| compound | system | theory | remark | result |
|---|---|---|---|---|
| polar orthorhombic (Pca21) ZrO2 with Er on 6.25% of the cation sites and compensating vacancies on 1.56% of the O sites | stress-free, one quasi-random Zr30Er2O63 cell, uniform polarization reversal with oxygen crossing the cation planes, through Pbcm | PBEsol | the same calculation in r2SCAN+rVV10 missed its lab check; real films switch at far lower fields | E_c (intrinsic, max. path slope, forward) 15.8 MV/cm; homogeneous-switching coercive field from the path's steepest slope, backward 14.7 MV/cm |
| surface reaction SiF3N(CH3)2_ads → N(CH3)2_ads + SiF3_ads on tetragonal MoSi2(112), Si termination | - | r²SCAN+rVV10//rev-vdW-DF2 | the same calculation in rev-vdW-DF2 missed its lab check | activation energy from the adsorbed reactant 0.70 eV; transition-state energy referenced to the vapor-phase reactant -0.27 eV |
| wurtzite-type GaN doped with magnesium on 8.33% of the cation sites and oxygen on 8.33% of the anion sites | unstressed, one Ga44Mg4N44O4 SQS, uniform polarity inversion across the flat-layer hexagonal state | r²SCAN+rVV10 | - | spontaneous polarization P_s (half the switched charge along c) 128.4 μC/cm2; mean anion displacement relative to the cations 1.266 Å; anion effective charge Z_eff averaged over its displacement -2.89 e |
| Mg + Y system (two neutral atoms in free space) | b = 0 trajectory on the lowest electronic state found, as a function of relative translational energy | scalar-relativistic LDA | not checked against measurements | distance of closest approach r_0 at E = 1 eV 2.270 Å; distance of closest approach r_0 at E = 3 eV 2.008 Å; distance of closest approach r_0 at E = 10 eV 1.636 Å; distance of closest approach r_0 at E = 30 eV 1.319 Å; distance of closest approach r_0 at E = 100 eV 0.988 Å; distance of closest approach r_0 at E = 300 eV 0.715 Å |